Formula & System & Functional & Remark & Result \\
\hline
surface-bound SiHCl2 on (210)-oriented HfSi (silicon termination, axial lengths b < c < a) & - & rev-vdW-DF2 & - & shortest Cl–Hf bond length between adsorbate and surface 2.62 angstrom; shortest Si–Hf bond length between adsorbate and surface 2.62 angstrom; longest Cl–Si bond in the adsorbed species 2.31 angstrom; d_Si–H of the adsorbed species 1.51 angstrom \\
SiCl4/monoclinic HfO2(-111) adsorption system, bare surface & coverage 0.76 per nm², intact & r2SCAN+rVV10 & at best metastable, as a reacted form is lower in r2SCAN+rVV10 & shortest bond from adsorbate Cl to surface Hf 2.66 angstrom; shortest bond from adsorbate Si to surface O 1.68 angstrom; largest change in silicon-chlorine bond length on adsorption 0.191 angstrom \\